Calculations on Zn2CaRb2S4 (C2/m, No. 12) with r2SCAN+D4 yield a mean electronic relative permittivity of 4.108 and a long-wavelength refractive index (mean over directions) of 2.027.

Calculations on the (0 0 1) facet of scheelite-type RbO4I (6.5 Å film) with r²SCAN yield a surface energy of 0.18 J/m².

Calculations on PdRbF6 (R-3m, No. 166) with vdW-DF3-opt1 yield a density of states within about 0.2 eV of the Fermi level of 1.320 states/eV per atom.

Calculations on ZrScMg (P4/nmm, No. 129) with PBEsol (remark: without LO-TO splitting) yield a top optical phonon of 245 cm⁻¹.

Calculations on the (0001) surface of Co2PtNi3 (R-3m) (6.2 Å film) with PBEsol yield a surface energy of 1.90 J/m².

With PBEsol, we obtain for a neutral Sr-on-Cd antisite in Sr2CdO3 (Imm2) (30-atom cell) a mean outward shift of the defect site's first shell of neighbours of 0.067 Å and a largest shift of a host atom of 0.100 Å.

With HSE06, we obtain for the (0 1 0) facet of Pd2ZrSi2 (Cmc21, No. 36) (16.8 Å film) a density of states within about 0.2 eV of the Fermi level of 0.339 states/eV per atom.

Calculations on the (1 0 0) facet of AuRbS2 (Cmcm, No. 63) (14.2 Å film) with r²SCAN yield an ionization potential of 4.45 eV.

Calculations on Sn3C2Si7 (Cm, No. 8) with PET-OMat-S (machine-learned potential) yield an elastic Debye temperature of 325.7 K.

With HSE06, we obtain for the (11-20) facet of Hg3MgS3Se (R3m, No. 160) (6.3 Å film) an ionization potential of 6.11 eV.

Calculations on Ag3NiHf2 (P4mm, No. 99) with PBEsol yield a lowest optical phonon at the zone centre (negative if imaginary) of 73.18 cm⁻¹.

With HSE06, we obtain for the (1 0 0) facet of Al8Mo2W (C2/m, No. 12) (13.5 Å film) a calculated band gap of 0.00 eV.

With r²SCAN, we obtain for the Sc_i^{×} defect in NiSc7I12 (R-3, No. 148) (40-atom cell) a largest shift of a host atom of 0.249 Å.

Calculations on the (10-10) facet of Al3Au2IrHf3 (P-62m, No. 189) (17.3 Å film) with LDA yield a density of states within about 0.2 eV of the Fermi level of 0.545 states/eV per atom.

With r²SCAN, we obtain for the Nb_Mo^{×} defect in Mo2WNbSi8 (I4/mmm, No. 139) (24-atom cell) a mean outward shift of the defect site's first shell of neighbours of 0.017 Å and a largest shift of a host atom of 0.022 Å.

With r²SCAN, we obtain for the (0 1 0) facet of Al4Mg2Sr3 (C2/m, No. 12) (4.8 Å film) a work function of 2.42 eV.